First-principles data

compound	case	method	remark	result
reaction of adsorbed Al(C₂H₅)₂ with adsorbed TiBr₄ to give adsorbed Al(C₂H₅)₂Br and adsorbed TiBr₃ on Al-terminated γ-TiAl(110)	-	harmonic transition-state theory on r2SCAN+rVV10//rev-vdW-DF2	the same calculation in rev-vdW-DF2 missed its lab check on barriers; the energy of spin polarization is rev-vdW-DF2's; the program warned about an electronic state; the slab's lower magnetic state isn't used; a reactant or product has no intact minimum	log10 of the site-normalized backward rate constant in s⁻¹ at unit coverages, 300 °C 11.9
AbC BcA-stacked parallel PtSe₂-on-ZrS₂ heterobilayer	stacking written from the bottom layer up, anion sites capitalized, lattice mismatch fully accommodated by strain	LDA	not checked against measurements	VBM relative to the vacuum level above -5.780 eV; CBM energy referenced to the top-surface vacuum level -5.376 eV
tetragonal (P4mm) PbTiO₃(001) sandwiched between short-circuited Pt(001) electrodes	9 cation planes thick, ending in PbO, fcc Pt strained to fit the film, abrupt single-domain model	r2SCAN+rVV10	this method missed its lab check; the film is so thin that its interfaces distort its middle; includes any change in the interface's bonding	change in electron barrier height on polarisation reversal (pointing away from the electrode minus towards it) 0.26 eV; change in electron barrier height on polarisation reversal (away from the electrode minus towards it, rescaled to a thick film) 0.29 eV; effective screening length λ_eff 0.014 Å
the gas-phase dissociation GaF2(NH2) → GaF2 + NH2	-	ωB97M-V//ωB97X-D3(BJ)	not checked against measurements	0 K bond dissociation energy 3.69 eV
amorphous In-Ga-Zn oxide (In:Ga:Zn = 2:3:1)	O atom (bonded to 2 In and 1 Ga; 2.26 Å from the defect) at an O vacancy (charge +2; the missing O was bonded to 2 In, 1 Ga and 1 Zn; nearest metals Ga at 1.7 Å, Zn at 2.1 Å, In at 2.4 Å, In at 2.5 Å and In at 3.5 Å)	HSE06 on r2SCAN geometries	such values missed their lab check; a learned potential made the glass; includes a lasting rearrangement of the glass	NQCC C_Q for ¹⁷O 6.05 MHz
a free-standing (211) film of 2 cation layers cut from antipolar orthorhombic (Pbca) ZrO2	indexed on a 10.1 × 5.3 × 5.1 Å cell, bare	r2SCAN+rVV10	not checked against measurements; it may have no barrier to the lower form; only metastable	average metal–oxygen bond distance for surface O bonded to 2 cations 2.00 Å; ⟨q_Bader⟩ of surface O_2c -1.27 e; average metal–oxygen bond distance for surface O bonded to 3 cations 2.17 Å; ⟨q_Bader⟩ of surface O_3c -1.34 e; average metal–oxygen bond distance for surface O bonded to 4 cations 2.20 Å; ⟨q_Bader⟩ of surface O_4c -1.34 e
unimolecular decomposition BHBr₂⁻ → H⁻ + BBr₂ in vacuum	-	ωB97M-V//ωB97X-D3(BJ)	not checked against measurements	ΔE of dissociation at 0 K 4.19 eV
w-Al₀.₆₇Sc₀.₃₃N:B with B at 8.33% of cation sites	(0001) film, +2% epitaxial strain, one Al₂₈Sc₁₆B₄N₄₈ SQS supercell	r2SCAN+rVV10	-	volume per cation 22.71 Å3; ratio of the c to the a lattice parameter 1.446; ⟨u⟩ 0.4142; mean of the two in-plane normal stresses (positive in tension) 5.4 GPa